{"formula": "Ir2Rh", "sg": "#141", "case": "(001) facet, film thickness 5.7 Å", "xc": "GGA-PBEsol", "DOS within ~0.2 eV of E_F [states/eV per atom]": 1.393}
{"formula": "InAl2As2Sb", "sg": "#119", "case": "(100) facet, film thickness 10.6 Å", "xc": "DFT-LDA", "remark": "doubtful: it includes the strain energy of another functional's geometry", "surface energy per unit area [J m⁻²]": 0.7}
{"formula": "In5AlP3Sb3", "sg": "Cm", "case": "Bi substituting for Sb (next to 4 In), 1 in 9", "xc": "HISS", "calculated max. energy gap near E_F [eV]": 0.806, "calculated highest occupied to lowest unoccupied eigenvalue gap [eV]": 0.806}
{"formula": "PdCuAl2", "sg": "#225", "case": "(110) facet, film thickness 12.7 Å", "xc": "r2SCAN meta-GGA", "mean NN distance [Å]": 2.561, "extent of the slab's atomic coordinates along the surface normal [Å]": 10.75, "separation of the closest pair of atoms [Å]": 2.520}